Task: estimate the PBE result for Ta3Ga2 (space group P4/mbm) (-1% biaxial strain in the (110) plane).
Answer: strain normal to the (110) plane 0.771 %

Task: estimate the r²SCAN result for tetragonal InAgI2 (space group I4/mcm) ((110) in-plane biaxial strain of +1%).
Answer: strain normal to the (110) plane -0.840 %